crystal  space group  functional  remark  ΔE_mix vs. Fd-3m ZrNi2 and Fd-3m ZrIr2 [meV atom⁻¹]
IrNiZr  #74  DFT (r2SCAN)  doubtful: the cell and its end members may not have kept one structure  -105.6